single H₂O (molecular or dissociated into 2 OH) in a-GaZnO (Ga:Zn = 1:2) by HSE06 (relaxed in HSE06) (remark: a learned potential made the glass; not checked against measurements, and a related check on crystals missed) => site-to-site scatter (1σ) next to voids of the energy to dissociate the molecule into two OH groups 0.24 eV